one-electron reduction of aqueous [VCl5(H2O)] to [VCl5(H2O)]⁻
functional: ωB97M-V/SMD//B3LYP-D4 with 12 explicit outer waters
remark: the method's mean absolute error on like measurements is 0.19 V; a species often fell apart among outer waters
standard redox potential (vs. SHE): 2.73 V

Ir in #225, single B-step kink (close-packed step, triangular microfacet) on (111), Ir atom with coordination number 8 (cutoff 3.25 Å) on the unreconstructed (17 19 9) vicinal surface, kink spacing 12.2 Å, terrace width 7.8 Å
functional: PBEsol
outward relaxation perpendicular to the vicinal surface relative to the bulk-terminated position: -0.10 Å
average bond length change relative to bulk: -1.6 %
centre of gravity of the occupied d states referenced to the Fermi energy: -3.07 eV

α-quartz SiO2 in P3221, Hf on Si's site next to Mg on Si's site, in its lowest form at each charge
functional: HSE06
remark: the pair may not be bound; not checked against measurements
(-2/-1) level relative to the valence band maximum: 3.55 eV

gas-phase abstraction by CH3 from Ru(cymene)(chd), giving Ru(cyclo[C(C(CH3)2)CHCHC(CH3)CHCH])(chd) and CH4, chd: 1,3-cyclohexadiene, cymene: p-cymene
functional: ωB97X-D3(BJ)
ΔS‡(298 K, 1 bar) relative to separated reactants on the doublet surface: -140.5 J/(mol K)
ZPE correction to the doublet barrier height measured from the isolated reactants: -3.4 kJ/mol

bimolecular gas-phase exchange GaH2F + SiH4 → GaH3 + SiH3F
functional: PBE0-D3(BJ)//ωB97X-D3(BJ)
remark: not checked against measurements
enthalpy of reaction at 298 K: -19.1 kJ/mol

zinc-blende GaAs in F-43m, Be on Ga's site next to O on As's site, charge -1, spin 1/2, about Cs symmetry, nucleus: Ga with 4 As at 2.44 to 2.46 Å, 4.06 Å from the atom with the most spin
functional: HSE06
remark: this charge is never the stable one
spin-up minus spin-down electron count in the atom's Voronoi cell: 0.028 electrons
l = 0 projected spin population in the atom's PAW sphere: 0.008 electrons
l = 1 component of the spin population in the atom's PAW sphere: 0.013 electrons
d-projected spin magnetization within the atom's PAW sphere: 0.004 electrons

amorphous InGaZnO4 cooled from the melt at 270 K/ps, O atom (neighbours Zn at 1.97 Å (which has 4 O), Zn at 1.99 Å (4 O), In at 2.16 Å (4 O), Zn at 2.24 Å (4 O); 4.4 Å from the defect) at an O vacancy holding one H (charge 0; as H on metal; the missing O was bonded to 1 In and 2 Ga; nearest metals Ga at 1.7 Å, Ga at 1.7 Å, Zn at 2.9 Å, In at 3.4 Å and Zn at 3.5 Å)
functional: r²SCAN
remark: a learned potential made the glass; this form is never the stable one in HSE06
site-projected s spin magnetisation (PAW sphere): 0.008 electrons
p contribution to the atom's net spin in its projector augmented-wave (PAW) sphere: 0.096 electrons

monoclinic Hf0.5Zr0.5O2 (P21/c) alloyed with Si and Ce at 6.25% and 6.25% of the metal sites, respectively, fully relaxed, single Hf14Zr14Si2Ce2O64 SQS
functional: PBEsol
remark: not checked against measurements; the monoclinic phase is strongly distorted
smallest pseudocubic lattice constant: 5.129 Å
intermediate-length cell edge in the pseudocubic setting: 5.144 Å
longest pseudocubic axis: 5.362 Å